Simulation summary

When CuAu-ordered Ga0.5Al0.5N (under biaxial strain of +1.5% in the (110) plane) is calculated with HSE, the theoretical band gap is 4.0 eV. When AuAg9InSn (space group P4mm) (under uniaxial strain of -1% in the [001] direction) is calculated with r²SCAN, the mean transverse strain is 0.383 %. When Ca3Co13B2 (space group P6/mmm) is calculated with GGA-PBE, the volume is 13 Å³/atom. We ran GGA-PBEsol on orthorhombic NiGe (space group Pnma) (under biaxial strain of +0.8% in the (001) plane) and found that its density of states within about 0.2 eV of the Fermi level is 0.285 states/eV per atom. When a sheet of MgP2SnS6 (-1.6% biaxial strain in its plane) is calculated with GGA-PBEsol, the electron affinity is 3.8 eV. When Ag2AuSn (space group Fm-3m) (constrained to the Ag2NiSn lattice) is calculated with DFT-LDA, the density of states within about 0.2 eV of the Fermi level is 0.218 states/eV per atom and the mean Fermi velocity is 12.14 10⁵ m/s. We ran GGA-PBE on Ni3Fe (space group C2/m) and found that its theoretical band gap is 0.0 eV. We ran DFT-LDA on HfTaS3Se (space group P3m1) (under uniaxial strain of -1.5% in the [1-100] direction) and found that its density of states within about 0.2 eV of the Fermi level is 0.364 states/eV per atom.